DFT results

| Crystal | Symmetry | Case | Functional | Result |
|---|---|---|---|---|
| In4AlN5 | I-4m2 | - | GGA-PBEsol | softest optical mode frequency at q = 0 (negative if unstable) 81.88 cm⁻¹ |
| In4GaAsSb4 | Imm2, No. 44 | biaxial ε_∥ = -2.4%, (001) plane | GGA-PBEsol | softest optical mode frequency at q = 0 (negative if unstable) 29.90 cm⁻¹ |
| CaMgIn2 | Fm-3m, No. 225 | - | LDA | softest optical mode frequency at q = 0 (negative if unstable) 84.41 cm⁻¹ |
| Mn2N | P63/mmc, No. 194 | - | r²SCAN | softest optical mode frequency at q = 0 (negative if unstable) 166.6 cm⁻¹ |
| AgGaSe2 | R-3m, No. 166 | - | LDA | softest optical mode frequency at q = 0 (negative if unstable) 74.36 cm⁻¹ |
| Sc2S | P-3m1, No. 164 | - | SevenNet-l3i5 (machine-learned potential) | softest optical mode frequency at q = 0 (negative if unstable) 140.7 cm⁻¹ |
| LiCdPTe4 | I-4, No. 82 | uniaxial strain ε = -1.6% along [110] | PET-OMat-S (machine-learned potential) | softest optical mode frequency at q = 0 (negative if unstable) 14.73 cm⁻¹ |
| Tl2SrPbBr6 | R3 | - | r²SCAN | softest optical mode frequency at q = 0 (negative if unstable) 30.25 cm⁻¹; average ε_∞ 3.632; long-wavelength refractive index n_∞ averaged over polarisation directions 1.906; refractive index difference n_e − n_o -0.040 |